Calculated properties

[r2SCAN+U] CoMnF4 (space group P2/m): theoretical band gap = 3.15 eV
[GW (G₀W₀@r2SCAN)] lutetium oxychloride (space group No. 12), start: r²SCAN: theoretical band gap = 7.28 eV
[r2SCAN] MgY2Ge2 (space group No. 71): theoretical band gap = 0.00 eV
[DD-r2SCANH] okayamalite (Ca2SiB2O7): theoretical band gap = 9.67 eV
[HSE06] HfCs2Te2Se (space group No. 20): theoretical band gap = 2.03 eV
[r2SCAN+rVV10] Mg3Bi6Te2Br8 (space group No. 2): theoretical band gap = 1.01 eV
[HSE06] VCa3N3 (space group No. 63): theoretical band gap = 1.90 eV
[r2SCAN+rVV10] BiCs2Cl5 (space group No. 63): theoretical band gap = 3.50 eV
[an optimally tuned hybrid with spin-orbit coupling] ScLaSe3 (space group No. 62): theoretical band gap = 2.50 eV
[HSE06] RbCaBr3 (space group Pnma): theoretical band gap = 5.96 eV
[HSE06] BaAg2S2 (space group No. 139): theoretical band gap = 1.96 eV
[r2SCAN] VTi2Sb (space group No. 131): theoretical band gap = 0.00 eV
[r2SCAN+rVV10] zinc-blende CdS (space group F-43m), no spin: theoretical band gap = 1.52 eV [experiment: CdS (sphalerite, F-43m): band gap 2.42 eV (298 K)]
[r2SCAN+rVV10] Lu7Cs3Se12 (space group No. 58): theoretical band gap = 1.77 eV
[HSE06] CuAu-ordered AlGaAs2: theoretical band gap = 1.84 eV
[an optimally tuned hybrid] KB5O7(OH)2·H2O (space group No. 14): theoretical band gap = 10.59 eV
[HSE06] Ac2SrS4 (space group No. 9): theoretical band gap = 3.33 eV
[PBE] FeY6Te2 (space group No. 189): theoretical band gap = 0.00 eV
[r2SCAN+U] Mn9O8Br2 (space group No. 115): theoretical band gap = 0.72 eV
[r2SCANh] Ba2SiS4 (space group Pnma): theoretical band gap = 4.17 eV
[r2SCAN+U] manganese(II) tungstate (space group No. 109): theoretical band gap = 1.79 eV
[HSE06] potassium azide (space group No. 166): theoretical band gap = 5.48 eV
[HSE06] MgB2O4 (space group C2/c): theoretical band gap = 7.05 eV
[HSE06] K2CuNbSe4 (space group Fddd): theoretical band gap = 1.88 eV